{"compound": "adsorbed Ta(NH3) on ε-TaN(10-11) (N termination)", "method": "rev-vdW-DF2", "shortest bond from adsorbate Ta to surface N [Å]": 2.02, "shortest bond from adsorbate Ta to surface Ta [Å]": 2.78, "Ta-N bond length within the adsorbate [Å]": 2.27, "N-H bond length within the adsorbate [Å]": 1.03}